Simulation summary

Within WC, PbSi₉ (I-4, tetragonal) is found to have an average electron effective mass of 0.26 m_0.
AgCu2Br3 (I-4m2) was studied in r2SCAN+D4, where its average electron effective mass equals 0.18 m_0.